Computed values

RPBE//rev-vdW-DF2 gives surface-bound SiClI$_3$ on silicon-terminated Mo$_3$Si(110) (remark: the same calculation in rev-vdW-DF2 missed its lab check on binding energies; some starts fell apart, so it may be short-lived) an adsorption free energy in the harmonic approximation at 200 °C and 10 Pa of 0.54 eV, an adsorption free energy in the harmonic approximation at 300 °C and 10 Pa of 0.81 eV and an adsorption free energy in the harmonic approximation at 400 °C and 10 Pa of 1.08 eV.

rev-vdW-DF2 predicts that an ordered monolayer of the amine C6H7N (R-NH2 → RNH2*, R = phenyl) on (0001) face of bare ruthenium (remark: not checked against measurements; a small difference, which magnifies errors; at one density or more, not every molecule is bonded to the surface) has a ΔE$_{rxn}$ per additional molecule for a coverage change from 3.97 to 4.54 nm⁻² (exothermic if negative) of 0.3 eV.

PBE0-D3(BJ)//ωB97X-D3(BJ) predicts that ion-pair production in the gas phase (e + MnOBr$_2$ → MnBr$_2$⁺ + O⁻ + e) (remark: not checked against measurements) has a thermochemical threshold E$_{th}$(0 K) of 11.07 eV.

PBEsol (partly with r2SCAN force constants) + T-matrix and Boltzmann transport gives the O vacancy in rutile SnO$_2$ (space group P4$_2$/mnm) (charge state 0, orientational average) (remark: the same calculation in r2SCAN missed its lab check; a lower structure may have been missed; this charge state may not be the stable one) a lattice thermal conductivity κ$_L$ (300 K, 1e17 defects/cm³) of 38.3 W/m-K, a phonon thermal conductivity at room temperature and a defect density of 1 × 10¹⁸ cm⁻³ of 37.8 W/m-K, a κ$_{lat}$(300 K) at a defect concentration of 1×10¹⁹ cm⁻³ of 34.1 W/m-K, a lattice thermal conductivity at room temperature for a defect concentration of 1 × 10²⁰ cm⁻³ of 22.2 W/m-K and a κ$_{lat}$(300 K) at a defect concentration of 1×10²¹ cm⁻³ of 8.41 W/m-K.